First-principles data

trigonal Pd₂Ge (space group #157), Ni-on-Ge substitution (site 1 of 2), 1-in-9 replacement
functional: r2SCAN+rVV10
average DOS within approximately ±0.4 eV of the Fermi level: 0.361 states/eV per atom
spin polarization near EF: -11.87 %
M_tot per cell: 1.722 μ_B
largest on-site spin moment: 1.219 μ_B

Hf3ZrW4Ag4 (space group I4mm)
functional: HSE06
average DOS within approximately ±0.4 eV of the Fermi level: 0.371 states/eV per atom

triclinic Hf₅ZrTi₂N₄ (space group #1), B-on-N substitution (next to 3 Hf, 2 Ti and 1 Zr), 1-in-12 replacement
functional: BEEF-vdW
average DOS within approximately ±0.4 eV of the Fermi level: 0.483 states/eV per atom

BaPtGa2 (space group R-3m), Y substituting for Ba, 1 in 8
functional: r2SCAN
average DOS within approximately ±0.4 eV of the Fermi level: 0.617 states/eV per atom

monoclinic SrRuPb₂O₆ (space group #14)
functional: r2SCAN
average DOS within approximately ±0.4 eV of the Fermi level: 0.203 states/eV per atom
spin polarization near EF: 72.45 %
largest on-site spin moment: 1.596 μ_B

trigonal Hf₂ZrNbS₈ (space group #164), Sb-on-S substitution (site 1 of 4), 1-in-24 replacement
functional: r2SCAN+SOC
average DOS within approximately ±0.4 eV of the Fermi level: 0.281 states/eV per atom

tetragonal IrAl₅ (space group #140), neutral Kr interstitial, 24 atoms per supercell
functional: HSE06
average DOS within approximately ±0.4 eV of the Fermi level: 0.202 states/eV per atom

tetragonal Mo₇Ag (space group #123), neutral missing Mo atom (site 1 of 3), 32 atoms per supercell
functional: PBEsol
average DOS within approximately ±0.4 eV of the Fermi level: 0.827 states/eV per atom